First-principles data

At the PBE0-D3(BJ)//ωB97X-D3(BJ) level, an intermediate complex in the ligand exchange Al(C$_{2}$H$_{5}$)$_{3}$ + BH$_{3}$ → AlH(C$_{2}$H$_{5}$)$_{2}$ + BH$_{2}$CH$_{2}$CH$_{3}$ in the gas phase (on the singlet surface, new bonds made with the old ones still present) (remark: not checked against measurements) shows a relative enthalpy at 298 K (vs. separated reactants) of -163.7 kJ/mol.
At the scalar-relativistic r²SCAN level, an isolated pair of neutral He and N atoms (lowest electronic state found, relative to the separate atoms) (remark: not checked against measurements) shows an interaction energy ΔE$_{int}$ at 0.25 Å of 263.9 eV, an interaction energy ΔE$_{int}$ at 0.3 Å of 176.3 eV, an interaction energy ΔE$_{int}$ at 0.35 Å of 120.2 eV, an interaction energy ΔE$_{int}$ at 0.4 Å of 83.10 eV, an interaction energy ΔE$_{int}$ at 0.45 Å of 58.21 eV and an interaction energy ΔE$_{int}$ at 0.5 Å of 41.27 eV.
At the r²SCAN-D4//ωB97X-D3(BJ) level, the gas-phase ion-pair formation e⁻ + SbH2(OMe) → SbH(OMe)⁺ + H⁻ + e⁻ (remark: not checked against measurements) shows a thermochemical threshold at 0 K of 9.75 eV.
According to optB88-vdW//r²SCAN+rVV10, the reaction Ru(tmm)(CO)3 → Ru(tmm)(CO)2* + CO (Ru(tmm)(CO)3 = tricarbonyl(trimethylenemethane)ruthenium) at a full inhibitor layer of (dimethylamino)trimethylsilane (bound by SiMe3(NMe2) + H* → SiC3H9* + C2H7N; 2.8 per nm²) on amorphous SiO2 with 4.1 OH per nm² (1.45 nm² cell) (remark: not checked against measurements; from a constrained structure, not a true saddle; one patch of a glass that a learned potential made; the slab has a lower form) has an E$_{TS}$ relative to the separated reactants of 2.64 eV, an energy barrier with respect to the adsorbed state of 3.36 eV and a change in transition-state energy due to the inhibitor (inhibited − uninhibited, most favorable site on each) of 1.93 eV.
According to RPBE//rev-vdW-DF2, the reaction Co(iPr-amd)* → Co* + iPr-amd* on Co/Si-terminated CoSi2(110) (iPr-amd: N,N'-diisopropylacetamidinate) (remark: this method puts whole depositions too far uphill) has a ΔE of reaction with adsorbates at infinite separation of -0.44 eV.
At the non-spin-polarized r²SCAN+rVV10//rev-vdW-DF2 in VASP level, the reaction CCHCHCHCC* + O* → CCCHCHCC* + OH* on the Mo(321) surface (remark: the same calculation in rev-vdW-DF2 missed its lab check; these minima needn't be the lowest) shows an E$_{a}$ (forward, from the last local minimum before the TS) of 1.296 eV and a reverse barrier from the local minimum just after the transition state of 0.370 eV.
According to rev-vdW-DF2, RuCp2 adsorbed on TiN(111), with a full layer of O in the places of the next N, and H on one O in three (associative (non-dissociative) adsorption at 1.08 nm⁻²) (remark: not checked against measurements; an idealized termination) has an adsorption energy (negative if bound) of -0.80 eV.
According to LDA, Gd-substituted polar orthorhombic HfO$_{2}$ with Gd on 6.25% of cation sites and 1.56% of the O sites vacant to compensate it ((001)-oriented film at +1% biaxial strain, single Hf$_{30}$Gd$_{2}$O$_{63}$ special quasirandom structure) (remark: not checked against measurements) has a cell parameter a of 5.251 angstrom, a b lattice parameter of 5.046 angstrom and a c of 4.996 angstrom.
At the B3LYP-D4/C-PCM level, the first transition state in the aqueous cleavage of the B-F bond of [B(OH)3-F]⁻ by OH⁻ (3 further explicit waters, etchant at 1 mol/L, dissociative path; at this point: B-F breaks) (remark: continuum solvation is poor at so high a charge) shows a boron–fluorine separation along the bond to the leaving group of 1.956 angstrom and a magnitude of the unstable-mode frequency of 244 cm^-1.
At the r²SCAN-D4//ωB97X-D3(BJ) level, vapor-phase SiH2 insertion into a bond of AlCl3 producing Al(SiH2Cl)Cl2 shows an enthalpy of reaction at 298 K of -188.6 kJ/mol.
According to transition-state theory on r²SCAN+rVV10, the reaction Si2H6(g) → SiH3* + SiH3* (dissociative adsorption; SiH3 goes to the Si adatom and SiH3 to the Si rest atom) at an adatom and the nearest rest atom (bare Si and bare Si) on clean Si(111)-2×2 with adatoms (1.54 nm² cell) (remark: this method missed its lab check on barriers) has a base-10 logarithm of the rate constant (s⁻¹) at 800 °C, with the adsorbed state as the initial state of 9.2 and a base-10 logarithm of the rate constant (s⁻¹) at 1000 °C, with the adsorbed state as the initial state of 9.6.
According to r²SCAN+rVV10, lone rhenium atom on a free-standing one-layer h-BN membrane with a 21.8° pentagon/heptagon tilt grain boundary of the B-B bonded type (activated state for permeation through the membrane) has an energy penalty for distorting the sheet of 6.67 eV.